According to r²SCAN+rVV10, SnZn<sub>3</sub>Y<sub>4</sub> (R-3m) has a formation energy of -0.52 eV/atom.
At the SevenNet-0 (machine-learned potential) level, Hg<sub>3</sub>Pd<sub>6</sub>Mg<sub>3</sub>LaSr<sub>2</sub> (F222) shows a formation energy of -0.59 eV/atom.
According to PBEsol, Cd<sub>2</sub>PbRbCsSe<sub>4</sub> (Cm) has a formation energy of -0.81 eV/atom.
At the HSE06 level, BaMnAs2O8 (C2/m) (remark: not the ground state) shows a formation energy of -1.77 eV/atom.
According to PET-OMat-S (machine-learned potential), Ni<sub>7</sub>Ti<sub>6</sub> (R-3m) has a formation energy of -0.39 eV/atom.
At the PET-OMat-S (machine-learned potential) level, AlNiRhY<sub>2</sub> (Imm2) shows a formation energy of -0.73 eV/atom.
According to HSE06, Mn<sub>2</sub>Zn<sub>2</sub>Sn<sub>2</sub>AgCuSe<sub>8</sub> (C2) has a formation energy of -0.59 eV/atom.
According to r2SCAN, AuAgCs<sub>2</sub>Cl<sub>4</sub>F<sub>2</sub> (Fmmm) has a formation energy of -1.53 eV/atom.
According to vdW-DF3-opt1, Zn2Sn2PBi3 (C2) (remark: doubtful: it includes the strain energy of another functional's geometry) has a formation energy of 0.05 eV/atom.
At the HSE06 level, W<sub>3</sub>V<sub>2</sub>Nb<sub>3</sub> (Cmmm) shows a formation energy of -0.01 eV/atom.
At the PET-MAD-S 1.6 (machine-learned potential) level, ScKSe<sub>2</sub> (R3m) shows a formation energy of -1.88 eV/atom.
At the PBEsol+D3(BJ) level, CdCs<sub>2</sub>GeS<sub>4</sub> (I-4) (remark: doubtful: it includes the strain energy of another functional's geometry) shows a formation energy of -1.04 eV/atom.